DFT results

formula & space group & method & atomic volume [Å³ per atom] \\
\hline
Rb2UHfS6 & R-3m & r2SCAN+rVV10 & 27.3 \\
Ba5Sr6 & Immm & r²SCAN & 63.0 \\
Tl3PbMn2Cl9 & P-3m1 & r2SCAN+U+rVV10 & 28.1 \\
Ca3VCl8 & R-3m & r2SCAN+U+rVV10 & 26.0 \\
ordered Ni3In0.5Al0.5 & P4/mmm & r²SCAN & 11.8 \\
Nb3AuC & Cmcm & r²SCAN & 15.6 \\
Zr3Rh2PdZnAl2 & Amm2 & r²SCAN & 17.1 \\
Sc8Ni2Pt & C2/m & r²SCAN & 19.9 \\
Tl4Ho3PuS8 & R-3m & r2SCAN+rVV10 & 25.8 \\
RbHf2Se4 & C2/m & r2SCAN+rVV10 & 29.3 \\
Mn3O2F4 & P21/c & r2SCAN+U & 11.6 \\
MgHf2Mn & P4/mmm & r²SCAN & 18.6 \\
FrCuThS3 & Cmcm & r2SCAN+rVV10 & 28.0 \\
TaCuAu4 & P4/mmm & r²SCAN & 16.5 \\
V2RuRh3 & P2/m & r²SCAN & 13.5 \\
CsRb3Np2Te6 & C2/m & r2SCAN+rVV10 & 41.5 \\